Simulation summary

gaseous InF3⁻, doublet, anion of: indium trifluoride | ωB97X-D3(BJ) | ZPE correction 0.117 eV